DFT results

surface reaction SiCl3F* → SiCl2F* + Cl* on the Si-terminated PtSi(011) surface (axes b < a < c) by harmonic transition-state theory on RPBE//rev-vdW-DF2 (remark: the reactant is unbound in this method, so this means little) => decadic logarithm of the forward rate coefficient in s⁻¹ at 200 °C 5.3, decadic logarithm of the forward rate coefficient in s⁻¹ at 300 °C 6.5, decadic logarithm of the forward rate coefficient in s⁻¹ at 400 °C 7.4
the reaction CH2NH* → CHNH* + H* on Si-terminated ZrSi2(021) (axes c < a < b) by harmonic transition-state theory on rev-vdW-DF2 (remark: this method missed its lab check on barriers) => decadic logarithm of the forward rate coefficient in s⁻¹ at 200 °C 5.3, decadic logarithm of the forward rate coefficient in s⁻¹ at 300 °C 6.7, decadic logarithm of the forward rate coefficient in s⁻¹ at 400 °C 7.7, common logarithm of the rate constant of the back reaction in s⁻¹ per site, at 300 °C and unit coverages 4.5, log10 of the reactive sticking coefficient at 300 °C 0.0
splitting of Co(CO)3(NO)* into co-products Co(CO)2(NO)* and CO* on the (0001) face of cobalt by harmonic transition-state theory on optB88-vdW//rev-vdW-DF2 (remark: the same calculation in rev-vdW-DF2 missed its lab check on barriers; a ligand is bound by another atom than usual; it probably has a faster way to split; no saddle, as the path falls straight to the products) => decadic logarithm of the forward rate coefficient in s⁻¹ at 200 °C 10.4, decadic logarithm of the forward rate coefficient in s⁻¹ at 300 °C 10.7, decadic logarithm of the forward rate coefficient in s⁻¹ at 400 °C 10.9
reaction Al(C2H5)3* → Al(C2H5)2* + C2H5* on Al-terminated θ-CuAl2(001) precovered with 2.2 dmap per nm², 1.83 nm² cell, dmap: 1-dimethylamino-2-propoxide by harmonic transition-state theory on r2SCAN+rVV10//rev-vdW-DF2 (remark: the same calculation in rev-vdW-DF2 missed its lab check on clean surfaces' barriers; the surface itself rearranges; it may split as it lands; the layer rearranges into a higher form than its reference, and a lower one may exist; may be too fast, as any rise to the separated fragments isn't counted) => decadic logarithm of the forward rate coefficient in s⁻¹ at 200 °C -2.9, decadic logarithm of the forward rate coefficient in s⁻¹ at 300 °C -0.3, decadic logarithm of the forward rate coefficient in s⁻¹ at 400 °C 1.4
the reaction CH3C(CH2)(CH3)N* → CH3C(CH3)N* + CH2* on Mo(111) by harmonic transition-state theory on r2SCAN+rVV10//rev-vdW-DF2 (remark: the same calculation in rev-vdW-DF2 missed its lab check on barriers) => decadic logarithm of the forward rate coefficient in s⁻¹ at 200 °C 5.4, decadic logarithm of the forward rate coefficient in s⁻¹ at 300 °C 6.8, decadic logarithm of the forward rate coefficient in s⁻¹ at 400 °C 7.8, common logarithm of the rate constant of the back reaction in s⁻¹ per site, at 300 °C and unit coverages 4.6
the reaction CHCHCHCCH* → CHCCHCHC* + H* on Ru(10-11) by harmonic transition-state theory on rev-vdW-DF2 (remark: this method missed its lab check on barriers) => decadic logarithm of the forward rate coefficient in s⁻¹ at 200 °C 10.4, decadic logarithm of the forward rate coefficient in s⁻¹ at 300 °C 10.9, decadic logarithm of the forward rate coefficient in s⁻¹ at 400 °C 11.3, common logarithm of the rate constant of the back reaction in s⁻¹ per site, at 300 °C and unit coverages 6.6
reaction SiH3SiH2SiH2* → SiH3SiH2* + SiH2* on Si/Ti-terminated C54-TiSi2(131) (axes a < b < c) by harmonic transition-state theory on r2SCAN+rVV10//rev-vdW-DF2 (remark: the same calculation in rev-vdW-DF2 missed its lab check on barriers; a bond is so stretched that an adsorbate may be little more than its pieces; the barrier may be too low, as DFT didn't follow the whole path) => decadic logarithm of the forward rate coefficient in s⁻¹ at 200 °C 4.4, decadic logarithm of the forward rate coefficient in s⁻¹ at 300 °C 6.0, decadic logarithm of the forward rate coefficient in s⁻¹ at 400 °C 7.1
Ti(NH)I2(ads) → Ti(NH)I(ads) + I(ads) on TiN(100) with mixed N/Ti termination by harmonic transition-state theory on r2SCAN+rVV10//rev-vdW-DF2 (remark: the same calculation in rev-vdW-DF2 missed its lab check on barriers; no saddle was found on the path) => decadic logarithm of the forward rate coefficient in s⁻¹ at 200 °C 5.6, decadic logarithm of the forward rate coefficient in s⁻¹ at 300 °C 7.1, decadic logarithm of the forward rate coefficient in s⁻¹ at 400 °C 8.1, common logarithm of the rate constant of the back reaction in s⁻¹ per site, at 300 °C and unit coverages 12.7
step in which adsorbed C2H5 and adsorbed O react to give adsorbed CH3CH and adsorbed OH on Cu(111) by harmonic transition-state theory on r2SCAN+rVV10//rev-vdW-DF2 (remark: the same calculation in rev-vdW-DF2 missed its lab check on barriers) => log10 of the site-normalized forward rate constant in s⁻¹ at unit coverages, 200 °C 2.1, log10 of the site-normalized forward rate constant in s⁻¹ at unit coverages, 300 °C 4.0, log10 of the site-normalized forward rate constant in s⁻¹ at unit coverages, 400 °C 5.3, common logarithm of the rate constant of the back reaction in s⁻¹ per site, at 300 °C and unit coverages 3.9
the reaction BBB* → B2* + B* on Ru/Si-terminated CsCl-type RuSi(110) by harmonic transition-state theory on rev-vdW-DF2 (remark: this method missed its lab check on barriers; the surface itself rearranges; the saddle has no imaginary mode on a rigid slab) => decadic logarithm of the forward rate coefficient in s⁻¹ at 200 °C 0.3, decadic logarithm of the forward rate coefficient in s⁻¹ at 300 °C 2.6, decadic logarithm of the forward rate coefficient in s⁻¹ at 400 °C 4.2
Co(CO)3(NO)* dissociation to Co(CO)2(NO)* and CO* on Si-precovered, Si-terminated CoSi2(111) (16.1 added atoms/nm²), 1.12 nm² cell by harmonic transition-state theory on rev-vdW-DF2 (remark: this method missed its lab check on clean surfaces' barriers) => decadic logarithm of the forward rate coefficient in s⁻¹ at 200 °C 1.7, decadic logarithm of the forward rate coefficient in s⁻¹ at 300 °C 3.8, decadic logarithm of the forward rate coefficient in s⁻¹ at 400 °C 5.2, common logarithm of the rate constant of the back reaction in s⁻¹ per site, at 300 °C and unit coverages 8.4, log10 of the reactive sticking coefficient at 300 °C -8.1
the reaction TaH2(Cp)* → TaH2* + (Cp)* on N-terminated ε-TaN(10-11) by harmonic transition-state theory on optB88-vdW//rev-vdW-DF2 (remark: the same calculation in rev-vdW-DF2 missed its lab check on barriers; a much lower path may exist; DFT didn't follow the whole path) => decadic logarithm of the forward rate coefficient in s⁻¹ at 200 °C -3.3, decadic logarithm of the forward rate coefficient in s⁻¹ at 300 °C -0.4, decadic logarithm of the forward rate coefficient in s⁻¹ at 400 °C 1.6, common logarithm of the rate constant of the back reaction in s⁻¹ per site, at 300 °C and unit coverages 8.9
the reaction WOF4* → WF4* + O* on W(110) by harmonic transition-state theory on optB88-vdW//rev-vdW-DF2 (remark: the same calculation in rev-vdW-DF2 missed its lab check on barriers) => decadic logarithm of the forward rate coefficient in s⁻¹ at 200 °C 10.8, decadic logarithm of the forward rate coefficient in s⁻¹ at 300 °C 11.1, decadic logarithm of the forward rate coefficient in s⁻¹ at 400 °C 11.3, common logarithm of the rate constant of the back reaction in s⁻¹ per site, at 300 °C and unit coverages 2.7, log10 of the reactive sticking coefficient at 300 °C 0.0
SiClI3* → SiI3* + Cl* step on the Si-terminated RhSi(011) slab (MnP prototype, axes b < a < c) by harmonic transition-state theory on optB88-vdW//rev-vdW-DF2 (remark: the same calculation in rev-vdW-DF2 missed its lab check on barriers; the path may rise further; only an estimate, as no saddle converged; a reactant or product has no intact minimum) => decadic logarithm of the forward rate coefficient in s⁻¹ at 200 °C 11.4, decadic logarithm of the forward rate coefficient in s⁻¹ at 300 °C 11.6, decadic logarithm of the forward rate coefficient in s⁻¹ at 400 °C 11.7, log10 of the reactive sticking coefficient at 300 °C 0.0
Rh(CH2CHCH2)(ads) → Rh(CH2CHCH)(ads) + H(ads) on RhAl(110) with mixed Al/Rh termination by harmonic transition-state theory on r2SCAN+rVV10//rev-vdW-DF2 (remark: the same calculation in rev-vdW-DF2 missed its lab check on barriers) => decadic logarithm of the forward rate coefficient in s⁻¹ at 200 °C 6.8, decadic logarithm of the forward rate coefficient in s⁻¹ at 300 °C 7.8, decadic logarithm of the forward rate coefficient in s⁻¹ at 400 °C 8.5, common logarithm of the rate constant of the back reaction in s⁻¹ per site, at 300 °C and unit coverages 7.9
SiH3Cl* → SiH3* + Cl* on the Si-terminated NiSi2(111) surface by harmonic transition-state theory on RPBE//rev-vdW-DF2 (remark: the reactant is unbound in this method, so this means little) => decadic logarithm of the forward rate coefficient in s⁻¹ at 200 °C 3.6, decadic logarithm of the forward rate coefficient in s⁻¹ at 300 °C 5.0, decadic logarithm of the forward rate coefficient in s⁻¹ at 400 °C 5.9
reaction Ir(C2H4)2(acac)* → Ir(CH3C(O)CC(CH3)O)(C2H4)2* + H* on Ir(111), acac: acetylacetonate by harmonic transition-state theory on optB88-vdW//rev-vdW-DF2 (remark: the same calculation in rev-vdW-DF2 missed its lab check on barriers; it probably has a faster way to split) => decadic logarithm of the forward rate coefficient in s⁻¹ at 200 °C 7.6, decadic logarithm of the forward rate coefficient in s⁻¹ at 300 °C 8.8, decadic logarithm of the forward rate coefficient in s⁻¹ at 400 °C 9.6, common logarithm of the rate constant of the back reaction in s⁻¹ per site, at 300 °C and unit coverages 4.1, log10 of the reactive sticking coefficient at 300 °C 0.0
the reaction Rh(C2H5)F5* → RhF5* + C2H5* on Rh(111) by harmonic transition-state theory on r2SCAN+rVV10//rev-vdW-DF2 (remark: the same calculation in rev-vdW-DF2 missed its lab check on barriers; the energy of spin polarization is rev-vdW-DF2's; may be too high, as its change with spin is borrowed; a much lower path may exist; the slab's lower magnetic state isn't used) => decadic logarithm of the forward rate coefficient in s⁻¹ at 200 °C 0.6, decadic logarithm of the forward rate coefficient in s⁻¹ at 300 °C 2.6, decadic logarithm of the forward rate coefficient in s⁻¹ at 400 °C 4.1
surface reaction CH2NH2_ads → CHNH2_ads + H_ads on tetragonal MoSi2(110) terminated by both Mo and Si atoms by harmonic transition-state theory on RPBE//rev-vdW-DF2 => decadic logarithm of the forward rate coefficient in s⁻¹ at 200 °C 3.4, decadic logarithm of the forward rate coefficient in s⁻¹ at 300 °C 4.9, decadic logarithm of the forward rate coefficient in s⁻¹ at 400 °C 6.1, common logarithm of the rate constant of the back reaction in s⁻¹ per site, at 300 °C and unit coverages 6.7
the reaction Si2Cl6* → 2 SiCl3* on Si-terminated IrSi(011) (axes b < a < c) by harmonic transition-state theory on rev-vdW-DF2 (remark: this method missed its lab check on barriers; only an estimate, as no saddle converged) => decadic logarithm of the forward rate coefficient in s⁻¹ at 200 °C 4.4, decadic logarithm of the forward rate coefficient in s⁻¹ at 300 °C 5.8, decadic logarithm of the forward rate coefficient in s⁻¹ at 400 °C 6.8, common logarithm of the rate constant of the back reaction in s⁻¹ per site, at 300 °C and unit coverages -16.1, log10 of the reactive sticking coefficient at 300 °C -6.6
the reaction SiH4* + Cl* → SiH3* + HCl* on Si-terminated Mo3Si(110) by harmonic transition-state theory on RPBE//rev-vdW-DF2 => log10 of the site-normalized forward rate constant in s⁻¹ at unit coverages, 200 °C -0.3, log10 of the site-normalized forward rate constant in s⁻¹ at unit coverages, 300 °C 2.1, log10 of the site-normalized forward rate constant in s⁻¹ at unit coverages, 400 °C 3.9, common logarithm of the rate constant of the back reaction in s⁻¹ per site, at 300 °C and unit coverages 8.7
the reaction CH2C* + O* → CHC* + OH* on Ni(111) by harmonic transition-state theory on RPBE//rev-vdW-DF2 => log10 of the site-normalized forward rate constant in s⁻¹ at unit coverages, 200 °C -0.7, log10 of the site-normalized forward rate constant in s⁻¹ at unit coverages, 300 °C 1.8, log10 of the site-normalized forward rate constant in s⁻¹ at unit coverages, 400 °C 3.5, common logarithm of the rate constant of the back reaction in s⁻¹ per site, at 300 °C and unit coverages 4.3
CH3CH2CH2CH3* → CH3CH2CH2CH2* + H* on the Al-terminated Al3Ti(110) surface by harmonic transition-state theory on r2SCAN+rVV10//rev-vdW-DF2 (remark: the same calculation in rev-vdW-DF2 missed its lab check on barriers) => decadic logarithm of the forward rate coefficient in s⁻¹ at 200 °C -4.3, decadic logarithm of the forward rate coefficient in s⁻¹ at 300 °C -1.4, decadic logarithm of the forward rate coefficient in s⁻¹ at 400 °C 0.6, common logarithm of the rate constant of the back reaction in s⁻¹ per site, at 300 °C and unit coverages 3.7, log10 of the reactive sticking coefficient at 300 °C -14.2
the reaction cyclo[C(CH2CH3)(SiCl3)CHCHCHCH]* → (EtCp)* + SiCl3* on Ni/Si-terminated NiSi(010) (axes b < a < c) by harmonic transition-state theory on optB88-vdW//rev-vdW-DF2 (remark: the same calculation in rev-vdW-DF2 missed its lab check on barriers; the barrier may be too low, as DFT didn't follow the whole path) => decadic logarithm of the forward rate coefficient in s⁻¹ at 200 °C -3.4, decadic logarithm of the forward rate coefficient in s⁻¹ at 300 °C -0.2, decadic logarithm of the forward rate coefficient in s⁻¹ at 400 °C 2.0, common logarithm of the rate constant of the back reaction in s⁻¹ per site, at 300 °C and unit coverages -7.7, log10 of the reactive sticking coefficient at 300 °C -2.1